Task: estimate the r²SCAN result for GdPd$_7$B$_2$ (C222, no. 21).
Answer: average volume per atom 15 Å³ per atom

Task: estimate the r2SCAN+rVV10 result for Mn$_4$Fe$_2$BeAl (Pmm2, no. 25).
Answer: average volume per atom 12 Å³ per atom